- bare tetragonal SrTiO3(001), TiO2-ended, ordered monolayer of the thiol C18H38S (R-SH → RS* + H*, R = octadecyl, H* on a surface anion), molecular coverage 3.3 nm⁻², 1 per periodic cell: rev-vdW-DF2 (remark: this kind of calculation missed its lab check) monolayer thickness (from the uncoated surface's top atom to the molecules', not counting H) 15.2 Å